Simulation summary

GLLB-SC run on Ga8P7Sb in Cm, +3% uniaxial strain along [010] finished: directionally averaged hole effective mass (harmonic mean) = 0.244 mₑ
LDA run on GaPO4 in Pnma, on the lattice of InPO4 (remark: doubtful) finished: directionally averaged hole effective mass (harmonic mean) = 2.365 mₑ
PBEsol run on GaInP₂ in Cm, at a pressure of 1 GPa finished: directionally averaged hole effective mass (harmonic mean) = 0.177 mₑ
PBE run on AlGa₃N₄ in Pm, at a pressure of 4 GPa finished: directionally averaged hole effective mass (harmonic mean) = 0.579 mₑ
GFN1-xTB (tight binding) run on PbSi₄C₅ in R3m finished: directionally averaged hole effective mass (harmonic mean) = 1.483 mₑ, polycrystalline shear modulus in the Voigt-Reuss-Hill approximation = 113.5 GPa, modulus of elasticity (Hill average) = 281.3 GPa, C11 = 348.9 GPa, C12 = 112.0 GPa
revPBE run on Tl₆SiGeF₁₄ in Cmmm, at a pressure of 4.5 GPa finished: directionally averaged hole effective mass (harmonic mean) = 1.085 mₑ
PBEsol run on LuYAl2O6 in I-42m finished: directionally averaged hole effective mass (harmonic mean) = 1.016 mₑ
WC run on sulvanite-type copper tantalum sulfide finished: directionally averaged hole effective mass (harmonic mean) = 0.765 mₑ
PBE run on Ti₂SrCaO₆ in P4mm, (001) biaxial strain, ε = -1.5% (remark: doubtful) finished: directionally averaged hole effective mass (harmonic mean) = 1.520 mₑ
PBE run on calcium carbonate (CaCO₃) in Pnma, (001) biaxial strain, ε = +0.8% (remark: doubtful) finished: directionally averaged hole effective mass (harmonic mean) = 2.903 mₑ
LDA run on AlIn₂PAs₂ in Cm, +1.6% uniaxial strain parallel to [010] finished: directionally averaged hole effective mass (harmonic mean) = 0.125 mₑ, elastic strain energy = 1.668 meV atom⁻¹, uniaxial stress (tension positive) = 1.442 GPa
PBE run on GeSi₇C₈ in P3m1 finished: directionally averaged hole effective mass (harmonic mean) = 0.619 mₑ